DFT results

r2SCAN+rVV10 gives the etch step *GaBr + HBr(g) → *GaBr-Br + H (on 1 Sb), where Br is shared with Ga (HBr splitting its H-Br bond; once the site has reacted with 1 HBr) on pristine GaSb(110) (1.58 nm² supercell) (remark: the molecule first splits at other atoms; the saddle covers only a later part of the step) a Ga-Br distance at the transition state (a bond that the reaction forms) of 3.06 Å and a scissile Br–H bond length in the transition structure of 3.28 Å.